Computed values

[DFT (r2SCAN)] SnAlGa2 (R-3m, rhombohedral): DOS at EF with SOC = 0.39 per eV per atom
[r2SCAN+rVV10] BiGaSr2P (P2_1/m, monoclinic): DOS at EF with SOC = 0.46 per eV per atom
[DFT (r2SCAN)] WTa3 (Pm-3n, cubic): DOS at EF with SOC = 1.25 per eV per atom, E_coh with spin-orbit coupling = 7.52 eV/atom
[DFT (r2SCAN)] Pt6RhRu (P4/mmm, tetragonal): DOS at EF with SOC = 1.31 per eV per atom, E_coh with spin-orbit coupling = 5.27 eV/atom
[DFT (r2SCAN)] Ta2CoB2 (Immm): DOS at EF with SOC = 0.39 per eV per atom, E_coh with spin-orbit coupling = 7.10 eV/atom
[DFT (r2SCAN)] Sn2La4N (I4/mmm, tetragonal): DOS at EF with SOC = 0.69 per eV per atom
[DFT (r2SCAN)] HoPtIn (P-62m): DOS at EF with SOC = 0.72 per eV per atom
[DFT (r2SCAN)] AuPd6Ti (P4/mmm, tetragonal): DOS at EF with SOC = 0.65 per eV per atom